r2SCAN+rVV10 run on bare Si0.5Ge0.5(100), with buckled dimers (p(2×2)), surface Ge atom (bonded to 3 Si, and to C of the adsorbate; 0.5 Å below the adsorbate-free surface's top heavy atom) beside intact adsorbed RuCp2, coverage 0.82 per nm² (remark: one random arrangement of the alloy; partly dissociated, with a bond stretched by over 18%) finished: shortest Ge-Si bond distance = 2.37 Å, longest Ge–Si bond = 2.43 Å, d(Ge–C_ads) = 2.02 Å